Computed values

According to DFT-r2SCAN, MnGa (space group Cmcm, #63) (shear strain of +2.4% between the [100] and [010] directions) has a lowest zone-center optical phonon frequency (negative if imaginary) of 78.53 1/cm.
According to rVV10, BiTeF (space group P3m1, #156) (under uniaxial strain of +1.6% in the [11-20] direction) has a lowest zone-center optical phonon frequency (negative if imaginary) of 71.91 1/cm.
At the PET-OMat-S (machine-learned potential) level, Sc2NbZn (space group P4/mmm, #123) ((100) in-plane biaxial strain of -2.4%) shows a lowest zone-center optical phonon frequency (negative if imaginary) of 119.4 1/cm.
At the HISS level, WAl5 (space group R32, #155) (under uniaxial strain of +1.2% in the [1-100] direction) shows a lowest zone-center optical phonon frequency (negative if imaginary) of 161.5 1/cm.
At the DFT-PBEsol level, AgMgSbO4 (space group I-4, #82) shows a lowest zone-center optical phonon frequency (negative if imaginary) of 46.25 1/cm.
At the PET-OMat-S (machine-learned potential) level, TiTaMo2 (space group F-43m, #216) shows a lowest zone-center optical phonon frequency (negative if imaginary) of 143.9 1/cm.
At the revPBE0 level, Pb4HgS5 (space group R-3m) shows a lowest zone-center optical phonon frequency (negative if imaginary) of -47.93 1/cm.
At the MACE-MPA-0 (machine-learned potential) level, Ta3Pd (space group Pm-3n) shows a lowest zone-center optical phonon frequency (negative if imaginary) of 79.26 1/cm.